DFT results

formula & system & method & remark & result \\
\hline
cubic (zinc-blende) ZnS(110) with a 1:1 H$_2$S:top-layer Zn ratio, one third of the H$_2$S split to SH + H & Cl atom (in Cl3Ti; bonded to Ti; one of 3 alike) of the adsorbed product of the step S-H* + TiCl4 → S-TiCl3* + HCl, surface concentration Γ = 0.82 nm⁻² & r²SCAN+rVV10 & the surface is metastable, as it has a lower form; the product may have lower forms & Cl-Ti bond distance 2.20 Å; z coordinate relative to the highest non-hydrogen atom of the slab without adsorbate 1.7 Å \\
(-111)-oriented monoclinic ZrO$_2$ after surface hydroxylation (4.5 × 10¹⁴ OH/cm² in bridging sites) & Cl atom (bonded to Ti, and to Zr of the surface; one of 2 alike) of intact adsorbed TiCl4, surface concentration Γ = 0.75 nm⁻² & r²SCAN+rVV10 & a bond of the surface opens & Cl-Ti bond distance 2.49 Å; distance from adsorbate Cl to the bonded surface Zr atom 2.72 Å; z coordinate relative to the highest non-hydrogen atom of the slab without adsorbate 0.7 Å \\